First-principles data

| Crystal | Space group | Case | Functional | Result |
|---|---|---|---|---|
| ordered W₀.₅Mo₀.₅O₃ | P4mm, tetragonal | +1.6% axial strain along [100] at fixed cross-section | PBE | theoretical band gap 0.19 eV |
| TaNbS5 | Amm2 | - | optB88-vdW | volume 24.9 Å³/atom |
| CoPt₂NiSi₄ | Pm, monoclinic | - | PBEsol | energy of formation -0.70 eV/atom |
| Zn₄InScO₇ | P6₃/mmc, hexagonal | under biaxial strain of +3% in the (0001) plane, other dimensions fixed | CHGNet 0.3.0 (machine-learned potential) | energy relative to the unstrained cell 22.63 meV/atom; mean in-plane stress, positive in tension 8.624 GPa |